Computed values

cubic CrFe₄Ir [F4̄3m, no. 216], Rh_Ir, site fraction 1/4 by PBEsol+DMFT → largest paramagnetic-state d-shell local moment at long times 3.635 Bohr magnetons, largest equal-time local magnetic moment of any d shell 3.877 Bohr magnetons
tetragonal Al₄CoNi₂Pt [I4/mmm, no. 139] by PBEsol+DMFT → largest paramagnetic-state d-shell local moment at long times 0.443 Bohr magnetons, largest equal-time local magnetic moment of any d shell 1.375 Bohr magnetons
tetragonal C₈MoSi₇ [I4̄m2, no. 119] by PBEsol+DMFT → largest paramagnetic-state d-shell local moment at long times 1.346 Bohr magnetons, largest equal-time local magnetic moment of any d shell 2.083 Bohr magnetons
CsFeGaF6 [P312], (11-20) surface, 8.1 Å film by PBEsol+DMFT → largest paramagnetic-state d-shell local moment at long times 3.926 Bohr magnetons, largest equal-time local magnetic moment of any d shell 3.935 Bohr magnetons
triclinic CuO₄W, Nb_W, site fraction 1/4 by PBEsol+DMFT (remark: not the ground state) → largest paramagnetic-state d-shell local moment at long times 0.956 Bohr magnetons, largest equal-time local magnetic moment of any d shell 1.018 Bohr magnetons
tetragonal CrPd₆Pt [P4/mmm, no. 123] by PBEsol+DMFT → largest paramagnetic-state d-shell local moment at long times 4.219 Bohr magnetons, largest equal-time local magnetic moment of any d shell 4.327 Bohr magnetons
(0 0 1)-oriented tetragonal Ba₂NbO₄ surface [I4/mmm, no. 139], 19.8 Å thick layer by PBEsol+DMFT → largest paramagnetic-state d-shell local moment at long times 0.388 Bohr magnetons, largest equal-time local magnetic moment of any d shell 1.475 Bohr magnetons, quasiparticle mass renormalization 1.312
TaFePt14 [P4/mmm], neutral Pt vacancy (site 3 of 5), 32-atom cell by PBEsol+DMFT → largest paramagnetic-state d-shell local moment at long times 2.908 Bohr magnetons, largest equal-time local magnetic moment of any d shell 3.049 Bohr magnetons
cubic AlCo₂Ta [Fm3̄m, no. 225], Cd_Al, site fraction 1/8 by PBEsol+DMFT → largest paramagnetic-state d-shell local moment at long times 0.483 Bohr magnetons, largest equal-time local magnetic moment of any d shell 1.454 Bohr magnetons
Ru2Ir2Co [Immm] by PBEsol+DMFT → largest paramagnetic-state d-shell local moment at long times 0.413 Bohr magnetons, largest equal-time local magnetic moment of any d shell 1.571 Bohr magnetons, quasiparticle mass renormalization 1.347
W4CoCuAl10 [Pmmm], Ge substituting for Al (next to 6 Al, 1 Co, 1 Cu and 4 W), 5% Ge by PBEsol+DMFT → largest paramagnetic-state d-shell local moment at long times 1.202 Bohr magnetons, largest equal-time local magnetic moment of any d shell 1.664 Bohr magnetons
Ta2CrB6 [P6/mmm], C substituting for B (site 1 of 2), 1 in 24 by PBEsol+DMFT → largest paramagnetic-state d-shell local moment at long times 1.534 Bohr magnetons, largest equal-time local magnetic moment of any d shell 2.385 Bohr magnetons